First-principles data

Q: What does HSEsol give for the (11-20) silver aluminum selenide surface (P3m1, no. 156) (slab thickness = 3.7 Å)?
A: The electron affinity (EA) is 3.14 eV.

Task: estimate the r2SCAN+rVV10 result for the (010) ordered Cd0.75Hg0.25Se0.25Te0.75 surface (Cm, no. 8) (slab thickness = 11.3 Å).
Answer: electron affinity (EA) 4.23 eV

Q: What does DFT (LDA) give for a free-standing 2D crystal of 2H-tungsten ditelluride (P63/mmc, no. 194) (number of layers: 1)?
A: The electron affinity (EA) is 3.90 eV.

Task: estimate the DFT (LDA) result for the (100) surface of BaSr2CaSb2O (I4mm) (9.9 Å film).
Answer: electron affinity (EA) 1.29 eV

Task: estimate the DFT-r2SCAN result for the (110) SnPb3S2Se2 surface (P4/mmm, no. 123) (slab thickness = 8.9 Å).
Answer: electron affinity (EA) 3.53 eV

Task: estimate the AM05 result for the (010) surface of Hg2Zn3S2Te3 (Imm2) (6.4 Å film).
Answer: electron affinity (EA) 3.97 eV

Task: estimate the DFT-PBEsol result for the (001) cesium borohydride surface (F-43m, no. 216) (slab thickness = 10.8 Å).
Answer: electron affinity (EA) 1.02 eV

Q: What does rVV10 give for a free-standing 2D crystal of BiCaBS4 (C2/m, no. 12) (number of layers: 1)?
A: The electron affinity (EA) is 4.13 eV.

Task: estimate the DFT-r2SCAN result for a free-standing 2D crystal of MnAs2F12 (P-1, no. 2) (number of layers: 1).
Answer: electron affinity (EA) 5.21 eV

Q: What does DFT-HSE06 give for the (100) orthorhombic silver indium sulfide surface (slab thickness = 3.5 Å)?
A: The electron affinity (EA) is 3.31 eV.

Task: estimate the HSE12 result for the (11-20) LuFrS2 surface (P63/mmc, no. 194) (slab thickness = 7.9 Å).
Answer: electron affinity (EA) 1.36 eV

Q: What does HISS give for the (100) Bi2Ba4O surface (I4mm, no. 107) (slab thickness = 5.2 Å)?
A: The electron affinity (EA) is 1.46 eV.

Q: What does DFT (LDA) give for a (110) film of Ga2PAs (about 10 Å thick)?
A: The electron affinity (EA) is 4.48 eV.

Q: What does PBEsol+D3 give for a free-standing 2D crystal of Bi2Sb4SeTe8 (Cm, no. 8) (thickness of 2 layers) (remark: doubtful)?
A: The electron affinity (EA) is 4.31 eV.

Q: What does DFT-r2SCAN give for the (010) ordered In0.2Ga0.4Al0.4P surface (Cm, no. 8) (slab thickness = 3.9 Å)?
A: The electron affinity (EA) is 3.62 eV.

Task: estimate the DFT-r2SCAN result for the (010) surface of Pb4SnS3Se2 (Cm) (4.2 Å film).
Answer: electron affinity (EA) 3.08 eV

Task: estimate the SOGGA result for a slab cut parallel to the (100) plane of MgRb2HF3 (~10 Å thick ({100} of the parent tetragonal lattice), outermost Rb replaced by K).
Answer: electron affinity (EA) 0.83 eV

Q: What does DFT-PBEsol give for the (100) ordered Ge0.4Si0.6 surface (C2/c, no. 15) (8.7-Å-thick slab passivated with hydrogen)?
A: The electron affinity (EA) is 3.49 eV.

Task: estimate the DFT-HSE06 result for the (010) IrAsTe surface (P21/c, no. 14) (slab thickness = 12.3 Å).
Answer: electron affinity (EA) 4.56 eV

Task: estimate the DFT-PBEsol result for selenium at the sulfur position (SeS) (site 3 of 5) in a sheet of ordered Hf0.6Ti0.4S2 (substituted fraction x = 1/20).
Answer: electron affinity (EA) 5.55 eV

Q: What does DFT-r2SCAN give for the (110) fluorite neptunium dioxide surface (slab thickness = 5.6 Å)?
A: The electron affinity (EA) is 2.62 eV.

Q: What does rVV10 give for the (100) Sc4YN5 surface (C2/m, no. 12) (slab thickness = 18.6 Å)?
A: The electron affinity (EA) is 3.73 eV.

Task: estimate the PBEsol+D3(BJ) result for the (110) Zn3S2Se surface (Cmc21, no. 36) (slab thickness = 3.8 Å).
Answer: electron affinity (EA) 3.24 eV

Q: What does DFT-r2SCAN give for the (11-20) TaLiO2 surface (P63/mmc, no. 194) (slab thickness = 7.2 Å)?
A: The electron affinity (EA) is 2.85 eV.

Task: estimate the HSE12s result for the (010) surface of CrMnSb2O8 (Cmmm) (9.9 Å film) (remark: not the ground state).
Answer: electron affinity (EA) 5.35 eV

Q: What does mTASK give for the (010) surface of BeZnTe2 (Pmc21) (21.4 Å film)?
A: The electron affinity (EA) is 2.31 eV.

Q: What does DFT-r2SCAN give for the (010) Sc3AsTe3 surface (P21/m, no. 11) (slab thickness = 3.9 Å)?
A: The electron affinity (EA) is 4.33 eV.

Task: estimate the PBEsol+D3 result for a free-standing 2D crystal of SiSbSe3 (R-3, no. 148) (thickness of 2 layers).
Answer: electron affinity (EA) 4.41 eV

Task: estimate the vdW-DF-C09 result for the (11-20) CuAuBa2As2 surface (P-6m2, no. 187) (slab thickness = 8.8 Å).
Answer: electron affinity (EA) 2.41 eV

Q: What does DFT-PBEsol give for the (100) matlockite-type gadolinium oxychloride surface (slab thickness = 3.9 Å)?
A: The electron affinity (EA) is 3.72 eV.

Q: What does TASK give for the (001) rock salt lead polonide surface (slab thickness = 6.6 Å)?
A: The electron affinity (EA) is 2.66 eV.

Q: What does mBEEF give for a free-standing 2D crystal of ZrSHCl (R3m, no. 160) (number of layers: 1) (remark: doubtful)?
A: The electron affinity (EA) is 4.68 eV.